Computed values

ωB97M-V//ωB97X-D3(BJ) predicts that the gas-phase dissociative ionization e⁻ + As(SMe)3 → As(SMe)2⁺ + SMe + 2 e⁻ (remark: not checked against measurements) has a 0 K thermochemical threshold energy of 9.24 eV.
r2SCAN-D4//ωB97X-D3(BJ) predicts that the gas-phase dissociative electron attachment e⁻ + Mn(OH)(acac) → Mn(OH) + acac⁻ (acac: acetylacetonato) (remark: not checked against measurements) has a 0 K thermochemical threshold energy of 1.61 eV.
PBE0-D3(BJ)//ωB97X-D3(BJ) predicts that the gas-phase dissociative ionization e⁻ + Ti(NHtBu)(OMe)3 → Ti(NHtBu)(OMe)2⁺ + OCH3 + 2 e⁻ (remark: not checked against measurements) has a 0 K thermochemical threshold energy of 10.11 eV.
CCSD(T)//ωB97X-D3(BJ) predicts that the gas-phase dissociative electron attachment e⁻ + InCl3(NHMe2) → InCl2(NHMe2) + Cl⁻ (remark: not checked against measurements) has a 0 K thermochemical threshold energy of 0.56 eV.
CCSD(T)//ωB97X-D3(BJ) gives the gas-phase dissociative electron attachment e⁻ + LaCl2(NEt2) → LaCl(NEt2)⁻ (rearranged) + Cl (remark: not checked against measurements) a 0 K thermochemical threshold energy of 4.25 eV.
B2GP-PLYP-D3(BJ)//ωB97X-D3(BJ) predicts that the gas-phase dissociative electron attachment e⁻ + Ti(vinyl)(NMe2)3 → Ti(NMe2)3 + C2H3⁻ (remark: not checked against measurements) has a 0 K thermochemical threshold energy of 2.79 eV.
CCSD(T)//ωB97X-D3(BJ) predicts that the gas-phase dissociative ionization e⁻ + FeBr2(CO)2 → FeBr(CO)2 + Br⁺ + 2 e⁻ (remark: not checked against measurements; a ground state's spin is unsure) has a 0 K thermochemical threshold energy of 14.55 eV.
CCSD(T)//ωB97X-D3(BJ) predicts that the gas-phase dissociative ionization e⁻ + 1,2,4,5-C6H2F4 → C6HF4⁺ (SMILES Fc1[c]c(F)c(F)cc1F) + H + 2 e⁻ (parent molecule: 1,2,4,5-tetrafluorobenzene) (remark: a ground state's spin is unsure) has a 0 K thermochemical threshold energy of 14.60 eV.
B2GP-PLYP-D3(BJ)//ωB97X-D3(BJ) predicts that the gas-phase ion-pair formation e⁻ + MoCl3(NMe2) → MoCl3⁻ + NMe2⁺ (rearranged) + e⁻ (remark: not checked against measurements) has a 0 K thermochemical threshold energy of 6.42 eV.
PBE0-D3(BJ)//ωB97X-D3(BJ) predicts that the gas-phase dissociative ionization e⁻ + MnCp(CO)2(NCMe) → Mn(CO)2(NCMe)⁺ (rearranged) + Cp + 2 e⁻ (NCMe: acetonitrile) (remark: not checked against measurements; the double hybrid and the other functionals disagree) has a 0 K thermochemical threshold energy of 9.11 eV.
B2GP-PLYP-D3(BJ)//ωB97X-D3(BJ) predicts that the gas-phase dissociative ionization e⁻ + V(NtBu)F3 → VF3⁺ + NtBu + 2 e⁻ (remark: not checked against measurements; the double hybrid and the other functionals disagree) has a 0 K thermochemical threshold energy of 14.76 eV.
ωB97M-V//ωB97X-D3(BJ) predicts that the gas-phase dissociative ionization e⁻ + CoCp(chd) → CoCp + chd⁺ + 2 e⁻ (chd: 1,3-cyclohexadiene) (remark: not checked against measurements) has a 0 K thermochemical threshold energy of 10.13 eV.